Computed values

With optB86b-vdW on r²SCAN geometries, we obtain for solute Ag atoms in IrSi [#62] (rich limits from the elemental reference phases or the onset of spontaneous vacancy formation, neglecting secondary compound phases) (remark: the same calculation in r2SCAN missed its lab check; this route is in doubt) an activation energy for Ir-vacancy-mediated diffusion at equilibrium under Ir-rich conditions, referenced to the most stable site of 4.54 eV and an activation energy for Ir-vacancy-mediated diffusion at equilibrium under Si-rich conditions, referenced to the most stable site of 3.25 eV.
With DFT-r2SCAN, we obtain for solute Ga atoms in IrO2 [#136] (rich limits from the elemental reference phases or the onset of spontaneous vacancy formation, neglecting secondary compound phases) (remark: this method missed its lab check) an activation energy for Ir-vacancy-mediated diffusion at equilibrium under Ir-rich conditions, referenced to the most stable site of 8.70 eV and an activation energy for Ir-vacancy-mediated diffusion at equilibrium under O-rich conditions, referenced to the most stable site of 5.84 eV.